First-principles data

[DFT (r2SCAN)] amorphous 10:1:1 indium-gallium-zinc oxide, O atom (bonded to 2 In and 1 Ga at 1.84 to 2.13 Å), quenched sample no. 1, free of defects (remark: such values missed their lab check; a learned potential made the glass): quadrupole coupling C_Q of ¹⁷O = 3.30 MHz, field-gradient asymmetry η = 0.62
[DFT (r2SCAN)] amorphous InGaZnO₄ generated with a cooling rate of 270 K/ps, O atom (bonded to 1 In and 3 Zn; 2.56 Å from the defect) at an O vacancy (charge +2; the missing O was bonded to 1 In, 2 Ga and 1 Zn; nearest metals Ga at 2.1 Å, In at 2.2 Å, Ga at 2.3 Å, Zn at 2.4 Å and Ga at 3.6 Å) (remark: such values missed their lab check; a learned potential made the glass): quadrupole coupling C_Q of ¹⁷O = 2.12 MHz, field-gradient asymmetry η = 0.29
[HSE06 on r²SCAN geometries] In-Zn-O in the amorphous phase (In:Zn at. ratio 1:5), O atom (bonded to 4 Zn at 1.96 to 2.08 Å), quenched sample no. 2, free of defects (remark: such values missed their lab check; a learned potential made the glass; the sign means little, as η is near 1): quadrupole coupling C_Q of ¹⁷O = -2.22 MHz
[LAK on r²SCAN geometries] Ga-Zn-O in the amorphous phase (Ga:Zn at. ratio 1:5), O atom (neighbours Ga at 1.84 Å (which has 4 O), Zn at 1.90 Å (3 O), Zn at 1.93 Å (4 O); 2.49 Å from the defect) at an O vacancy holding one H (charge +1; as H on metal; the missing O was bonded to 1 Ga and 3 Zn; nearest metals Zn at 1.5 Å, Zn at 2.1 Å, Zn at 2.1 Å, Ga at 2.4 Å and Zn at 3.4 Å) (remark: such values missed their lab check; a learned potential made the glass): quadrupole coupling C_Q of ¹⁷O = 4.21 MHz, field-gradient asymmetry η = 0.23
[DFT (r2SCAN)] amorphous 3:1:1 indium-gallium-zinc oxide, O atom (bonded to 3 In and 1 Zn; 3.50 Å from the defect) at an O vacancy (charge 0; the missing O was bonded to 3 In; nearest metals In at 1.7 Å, In at 1.8 Å, In at 2.2 Å, In at 3.2 Å and Ga at 3.6 Å) (remark: such values missed their lab check; a learned potential made the glass): quadrupole coupling C_Q of ¹⁷O = 3.28 MHz, field-gradient asymmetry η = 0.47
[LAK on r²SCAN geometries] amorphous 4:2:3 indium-gallium-zinc oxide, O atom (bonded to 1 Ga and 2 Zn at 1.83 to 2.04 Å), quenched sample no. 5, free of defects (remark: such values missed their lab check; a learned potential made the glass): quadrupole coupling C_Q of ¹⁷O = -4.11 MHz
[HSE06 on r²SCAN geometries] amorphous 2:2:1 indium-gallium-zinc oxide, O atom (bonded to 2 In and 2 Zn at 1.97 to 2.19 Å), quenched sample no. 5, free of defects (remark: such values missed their lab check; a learned potential made the glass): quadrupole coupling C_Q of ¹⁷O = -3.10 MHz
[LAK on r²SCAN geometries] amorphous 5:1:6 indium-gallium-zinc oxide, O atom (of a hydroxyl; neighbours In at 2.23 Å (which has 6 O), Zn at 2.29 Å (4 O), In at 2.34 Å (6 O); H at 0.981 Å; 0.98 Å from the defect) at interstitial H (charge -1; as a hydroxyl; nearest metals In at 2.6 Å, In at 2.7 Å, In at 2.7 Å, Zn at 2.8 Å and Ga at 2.9 Å) (remark: such values missed their lab check; a learned potential made the glass; metals trap two of the electrons, and in HSE06 such forms are almost never as stable as charge +1; includes a lasting rearrangement of the glass): quadrupole coupling C_Q of ¹⁷O = -5.02 MHz, field-gradient asymmetry η = 0.31